DFT results

formula	symmetry	system	theory	result
MgCdSe<sub>2</sub>	P-4m2	-	r2SCAN	maximum directional lattice thermal conductivity at room temperature from the Boltzmann transport equation with r2SCAN 8.04 W/m·K
AgCuAl<sub>2</sub>S<sub>4</sub>	I-42m	-	r2SCAN	maximum directional lattice thermal conductivity at room temperature from the Boltzmann transport equation with r2SCAN 4.06 W/m·K
BaHgS<sub>2</sub>	Pmc2<sub>1</sub>	-	r2SCAN	maximum directional lattice thermal conductivity at room temperature from the Boltzmann transport equation with r2SCAN 1.26 W/m·K; relative increase in r²SCAN κ<sub>lat</sub> at room temperature on removing phonon-isotope scattering 0.5 %
ZnAl4As4Se	R3m	-	r2SCAN	maximum directional lattice thermal conductivity at room temperature from the Boltzmann transport equation with r2SCAN 27.74 W/m·K
Ag2MgSiTe4	I-42m	-	r2SCAN	maximum directional lattice thermal conductivity at room temperature from the Boltzmann transport equation with r2SCAN 1.32 W/m·K; average LTC at room temperature excluding isotope scattering, from r2SCAN Boltzmann transport calculations 1.22 W/m·K; Γ<sub>4ph</sub>/Γ<sub>total</sub> of heat-carrying phonons at room temperature (r2SCAN, BTE) 25.1 %; phonon mean free path at 50% cumulative lattice thermal conductivity at room temperature (BTE, r2SCAN) 29.9 nm; κ<sub>L</sub> along a at room temperature (BTE, r2SCAN) 1.32 W/m·K; phonon thermal conductivity along b at room temperature from r²SCAN Boltzmann transport calculations 1.32 W/m·K
LuInO<sub>3</sub>	Ibca	temperature: 300	r2SCAN	maximum directional lattice thermal conductivity at room temperature from the Boltzmann transport equation with r2SCAN 10.97 W/m·K; average LTC at room temperature excluding isotope scattering, from r2SCAN Boltzmann transport calculations 10.38 W/m·K; Γ<sub>4ph</sub>/Γ<sub>total</sub> of heat-carrying phonons at room temperature (r2SCAN, BTE) 2.9 %; phonon mean free path at 50% cumulative lattice thermal conductivity at room temperature (BTE, r2SCAN) 114.7 nm; κ<sub>L</sub> along a at room temperature (BTE, r2SCAN) 10.97 W/m·K; phonon thermal conductivity along b at room temperature from r²SCAN Boltzmann transport calculations 10.43 W/m·K
Ruddlesden-Popper Ba<sub>2</sub>ZrO<sub>4</sub>	I4/mmm	-	r²SCAN+rVV10	maximum directional lattice thermal conductivity at room temperature from the Boltzmann transport equation with r2SCAN 4.39 W/m·K
GeS2	P63mc	-	r²SCAN+rVV10	maximum directional lattice thermal conductivity at room temperature from the Boltzmann transport equation with r2SCAN 13.08 W/m·K